Computed values

Q: What does r2SCAN+rVV10 give for SrZrO3 with the perovskite structure ((001) film, biaxial ε∥ = 0%, SG Pnma) (remark: not checked against measurements)?
A: The average length of the bonds to strontium is 2.672 angstrom, the minimum first-shell bond length R_min of Sr is 2.511 angstrom, the Sr-site ECoN is 7.8, the maximum atomic displacement of Sr relative to its ideal position is 0.18 angstrom, the average length of the bonds to zirconium is 2.098 angstrom and the minimum first-shell bond length R_min of Zr is 2.096 angstrom.

Task: estimate the rev-vdW-DF2 on r2SCAN+rVV10 geometries result for the reaction Si-CH3 + NH3 → Si-NH2 + CH4 of one molecule with one Si-CH3 bond in hydrogenated amorphous silicon carbide (SiC:H) with 42% H (modelled as Si40C44H60) (mean over 3 typical bonds) (remark: barely checked against measurements; the glass is a bond-switching model; probably about 0.2 eV too low, to judge by coupled cluster on molecules).
Answer: energy of the transition state with respect to the separated reactants (free molecule and glass) 2.55 eV and activation energy Ea from the lowest-energy pre-reaction state at the bond 2.44 eV